Computed values

With r2SCAN on r2SCAN+rVV10 geometries, we obtain for a surface Ru atom (bonded to 3 H and 9 Ru, and to Si of the adsorbate; 0.3 Å above the adsorbate-free surface's top heavy atom) beside reacted SiI4 (split into I3Si (on Ru) and I (on Ru)) on Ru(0001) surface with a monolayer of hydrogen adsorbed at fcc hollow sites (areal coverage of 0.99 per square nanometer) (remark: other products may be lower) a ground-state q_Bader(Ru) of -0.01 e and a final-state Bader charge of Ru, including the core-hole charge of -0.32 e.